Calculated properties

Crystal; Space group; Method; Result
CuMg(SeO3)2; #12; r²SCAN; elastic constant (C46) 13.6 GPa
PbCuP2O7; #14; r²SCAN+U; "mean Bader charge (Pb) 1.58 e; mean Bader charge (Cu) 1.33 e; mean Bader charge (P) 3.87 e; mean Bader charge (O) -1.52 e"